According to HSE06 hybrid DFT, Ca1 F6 Hg1 Sr1 (space group Imm2, No. 44) (remark: doubtful: it includes the strain energy of another functional's geometry) has a mixing enthalpy with respect to Immm Ca2HgF6 and Immm Sr2HgF6 of 5.318 meV per atom.